First-principles data

formula	symmetry	system	theory	result
Al2Si2Te7	C2	-	DFT-r2SCAN	bulk modulus B_0 20 GPa
BiScO2(OH)2	Cm	-	r2SCAN+D4	volumetric mass density 5.46 g/cc; energy above the lowest-energy combination of other phases 111 meV per atom
Pd4Ag3Hg	C2/m	-	DFT-r2SCAN	total magnetic moment per atom 0.00 μ_B/atom
Ni3Al2	I4/mmm	(1 1 0) surface plane	RPBE	energy of hydrogen adsorption with the revised Perdew–Burke–Ernzerhof (RPBE) functional -0.38 eV; adsorption energy of OH calculated with the RPBE functional -0.30 eV; RPBE adsorption energy of H relative to that of OH -0.08 eV